DFT results

formula & symmetry & case & functional & remark & total (electronic + ionic) dielectric constant & observed \\
\hline
ordered LaAl$_{0.75}$Ga$_{0.25}$O$_3$ & No. 2 & - & PBEsol & - & 28 & - \\
InAl4Sb5 & I-4m2 & -2.4% biaxial strain in the (001) plane, other dimensions held & PBEsol & doubtful & 14 & - \\
NaYO2 & P63/mmc & +2% uniaxial strain along [11-20], other dimensions held & r²SCAN & - & 15 & - \\
MgAl2O4 spinel & Fd-3m & -1.2% uniaxial strain along [111] & r²SCAN+D3(BJ) & - & 8 & unstrained MgAl2O4 (spinel, Fd-3m): static permittivity = 8.4 (single crystal, 100 Hz to 100 kHz) \\